Computed values

[vdW-DF] NiPdSi₂(0 1 0) surface (Pmn2₁, #31), 10.7 Å thick: density of states within about 0.2 eV of the Fermi level = 0.431 states/eV per atom
[DFT (PBEsol)] cobalt(II,III) oxide (I4₁/amd, #141), nickel substituting for cobalt (6-fold site), 1 out of 12: calculated gap between filled and empty levels = 0.000 eV
[DFT (PBEsol)] TiCdAg₂O₄ (P3̄m1, #164), zirconium substituting for titanium, 1 out of 4: density of states within about 0.4 eV of the Fermi level = 0.698 states/eV per atom
[WC] VTaC2 (R-3m), W substituting for Ta, 1 in 7 (remark: doubtful: it includes the strain energy of another functional's geometry): substitution energy = 1.6 eV
[DFT (PBEsol)] dhcp Al (P63/mmc), (0001) surface, 16.5 Å film: density of states within about 0.2 eV of the Fermi level = 0.424 states/eV per atom
[DFT (PBEsol)] ordered PdGe₀.₅Si₀.₅(1 0 0) surface (Pmn2₁, #31), 5.2 Å thick: density of states within about 0.2 eV of the Fermi level = 0.394 states/eV per atom
[WC] CaMg2Bi2 (P-3m1), (11-20) surface, 9.6 Å film (remark: doubtful: it includes the strain energy of another functional's geometry): surface energy = 0.6 J/m2
[PET-OMAD-S (machine-learned potential)] MgAl4 (C2/m), (001) surface, 12.5 Å film: surface energy = 1.2 J/m2
[PET-OMAD-S (machine-learned potential)] tantalum disulfide, selenium substituting for sulfur in a sheet, 1 out of 24: substitution energy = 0.4 eV
[DFT (PBE)] ordered Ge₀.₅SiSn₀.₅C(1 0 0) surface (I4̄m2, #119), 7.0 Å thick: density of states within about 0.2 eV of the Fermi level = 0.250 states/eV per atom
[revPBE] antimony trisulfide (R3̄m, #166), freestanding sheet, 1 layer thick: ionization energy = 5.7 eV
[DFT (PBEsol)] ordered In₀.₅Ga₀.₅TlSe₂(1 1 0) surface (P2/m, #10), 17.0 Å thick: mean distance to the nearest neighbour = 2.639 Å, distance between the film's outermost nuclei = 16.92 Å, shortest distance between two atoms = 2.423 Å
[r2SCAN meta-GGA] ordered Al₀.₇₅In₀.₂₅ (I4/mmm, #139) (remark: doubtful: it includes the strain energy of another functional's geometry): formation energy = 0.2 eV/atom
[HSE06@PBE] Sb4S3Te3 (Cm), sheet, 2 layers (remark: doubtful): electron affinity = 5.1 eV
[revTPSS] lead telluride(0 1 0) surface (P6₃/mmc, #194), 7.7 Å thick (remark: doubtful: it includes the strain energy of another functional's geometry): surface energy = 0.2 J/m2
[DFT (PBE)] layered hexagonal aluminum nitride(112̄0) surface, 9.9 Å thick: electron affinity = 2.7 eV; vs measured: AlN (P63mc): electron affinity = 1.9 eV
[DFT (PBE)] bismuth oxytelluride(1 0 1) surface (I4/mmm, #139), 11.5 Å thick: surface energy = 0.4 J/m2
[MACE-MPA-0 (machine-learned potential)] zinc-blende indium phosphide(1 1 0) surface (F4̄3m, #216), 12.6 Å thick: surface energy = 0.6 J/m2; vs measured: surface energy = 0.86 J/m² ((110) face, fracture surface energy)
[r2SCAN meta-GGA] SnTiS₄ (C2/m, #12), freestanding sheet, 3L: electron affinity = 6.5 eV
[DFT (PBE)] BiAsFeAlO6 (R3): density = 6.012 g/cm³, mean distance to the nearest neighbour = 1.897 Å, lattice constant a = 5.560 Å, lattice constant c = 14.32 Å, mean distance from Bi to its 6 nearest neighbours = 2.488 Å, mean distance from As to its 6 nearest neighbours = 2.369 Å
[r²SCAN+D3(BJ)] Sn₃ZnO₄ (I4mm, #107), freestanding sheet, 3L: hole mass (harmonic mean over directions) = 0.917 m_e
[rev-vdW-DF2] ordered NbW₀.₅Mo₀.₅Se₄ (Pmm2, #25), neutral niobium monovacancy (site 1 of 2), supercell size: 24 atoms: density of states within about 0.4 eV of the Fermi level = 0.492 states/eV per atom
[SevenNet-0 (machine-learned potential)] ordered Ge₀.₂₅Si₀.₇₅O₂ (P4̄, #81): volume = 16 Å³/atom
[DFT (PBEsol)] ordered ZnTe₀.₇₅S₀.₂₅ (P4̄3m, #215): volume = 26 Å³/atom
[DFT-LDA] Cr2MoSi (Ama2): density of states within about 0.4 eV of the Fermi level = 0.684 states/eV per atom
[DFT (PBEsol)] GeTiO3, Sb substituting for Ge in a sheet, 1 in 6 (remark: doubtful): electron affinity = 3.6 eV
[DFT (PBE)] CrB-type tantalum monoboride(0 0 1) surface, 4.7 Å thick (remark: doubtful: it includes the strain energy of another functional's geometry): surface energy = 3.5 J/m2
[LDA (VWN)] hexagonal close-packed ruthenium(101̄0) surface, 11.7 Å thick (remark: doubtful: it includes the strain energy of another functional's geometry): surface energy = 3.6 J/m2
[DFT (PBE)] ZnSr₂N₂ (I4/mmm, #139), yttrium substituting for strontium, 1 out of 10: net spin moment of the cell = 0.906 μB, largest spin moment on one atom = 0.050 μB
[MACE-MPA-0 (machine-learned potential)] PbMgLi₂ (Fm3̄m, #225), neutral magnesium monovacancy, vs. pure elements, 32 atoms/cell: formation energy = 0.2 eV
[DFT-LDA] Cd3Zn3S4Se2 (P3m1), neutral S-on-Se antisite (next to 1 Cd and 3 Zn), 36-atom cell, from the pure elements (remark: doubtful: it includes the strain energy of another functional's geometry): formation energy = -0.3 eV
[RPBE] Mg2HgZn2Te5 (R3m), (11-20) surface, 6.8 Å film: electron affinity = 3.4 eV